DFT results

DFT (PBEsol) gives the band of the Hf-O stretch of OH bonded to Hf (mixed with the bend of OH bonded to Hf; the 2nd highest in wavenumber of 3 such; one mode per cell) at the reacting site before the step Hf-O-H* + GaMe3 → Hf-O-GaMe2* + CH4 (earlier: HfCl4 binds at O-H and loses Cl as HCl, then H2O replaces the grafted group's Cl with OH, releasing HCl (three times)) on α-cristobalite SiO2(101) with a single-silanol density of 4.9 nm⁻² (lateral cell size 1.6 nm²) (remark: not checked against measurements; less sure, as it couples to atoms that were held) a surface-normal component of the infrared intensity per cell of 1.7 km/mol.
r2SCAN+rVV10 predicts that the band of the in-plane vibration of H bonded to three Mo (mixed with the up-and-down vibration of H bonded to three Mo; the lower in wavenumber of 2 such; one mode per cell) at the reacting site before the step NMe2* + H* → HNMe2 (earlier: HNMe2 dissociates at a bond to H) on bare Mo(110) (1.1 nm² cell) (remark: not checked against measurements) has a surface-normal component of the infrared intensity per cell of 0.1 km/mol.